MoV2CrO6 (No. 146), (0001) biaxial strain, ε = -1.6% / PBEsol / a 4.659 angstrom / lattice parameter c 15.03 angstrom / calculated density 6.096 g/cc / average distance from each atom to its closest neighbor 1.941 angstrom / smallest first-neighbour distance of chromium 1.923 angstrom / longest Cr bond length in the first coordination shell 1.984 angstrom
A15 Fe (Pm-3n) / HSE06 / elastic modulus C44 24.05 GPa / largest local spin magnetic moment μ_spin 3.164 μ_B / Voigt-Reuss-Hill Poisson ratio ν_VRH 0.353 / longitudinal wave speed c_L in a polycrystal 5.364 km/s / transverse elastic wave velocity in the polycrystal 2.559 km/s / θ_D from elastic constants 366.9 K [measured: Fe (Im-3m): longitudinal speed of sound 6 km/s, transverse speed of sound 3.23 km/s (293 K, isotropic solid); Fe (bcc, Im-3m): Poisson's ratio 0.291; Fe (phase not stated): Debye temperature 470 K (low-temperature limit, approximate); Fe (γ (fcc)): ordered moment 0.7 μB (for Fe, precipitates in fcc copper, 1.5-4.6 K, neutron diffraction)]
WPtS4 (No. 12) / r2SCAN+rVV10 / volume per atom 19 A^3/atom
PtRu3 (No. 44) / LDA / density of states within about 0.2 eV of the Fermi energy 1.088 states/eV per atom / average electron speed at the Fermi level 3.865 10⁵ m/s
Rb2UBr6 (Fm-3m) / r2SCAN / total magnetic moment per atom 0.2 μB/atom
GaHf4C3 (No. 194) / MACE-MPA-0 (machine-learned potential) / volume per atom 14 A^3/atom
CsRbCu2H4 (F-43m) / PBEsol / directional harmonic mean hole mass ⟨1/m_h*⟩⁻¹ 0.793 mₑ
AgScBaSe3 (No. 11) / PBEsol / volume per atom 25 A^3/atom
CuLaCaSSe2 (No. 63) / PBEsol / arithmetic mean of the Voigt and Reuss shear moduli 26.29 GPa / Young's modulus (Voigt–Reuss–Hill average) 68.09 GPa / Voigt-Reuss-Hill Poisson ratio ν_VRH 0.295 / longitudinal wave speed c_L in a polycrystal 4.165 km/s / transverse elastic wave velocity in the polycrystal 2.246 km/s
Ga3AlN4 (No. 38) / MACE-MPA-0 (machine-learned potential) / volume per atom 12 A^3/atom
Mo2WNb (No. 225) / mBEEF / density of states within about 0.2 eV of the Fermi energy 0.507 states/eV per atom / average electron speed at the Fermi level 7.061 10⁵ m/s
RhCoW2 (No. 1) / r2SCAN / volume per atom 14 A^3/atom
Bi2AgPd9 (No. 123) / r2SCAN+SOC / volume per atom 17 A^3/atom
GaRhZr (No. 194) / HSE06 / density of states within about 0.2 eV of the Fermi energy 0.451 states/eV per atom / ΔE (vs. P-62m phase) 94.12 meV/atom
NbZrCN (No. 51), (001) biaxial strain, ε = -0.5% / r2SCAN / longest C bond length in the first coordination shell 2.311 angstrom / strain perpendicular to the (001) plane 0.280 %
Ga2Se3 (No. 169) / PBEsol / ΔE_f -0.6 eV/atom [measured: Ga2Se3 (phase not stated): formation enthalpy -406 kJ/mol (298 K, emf cell)]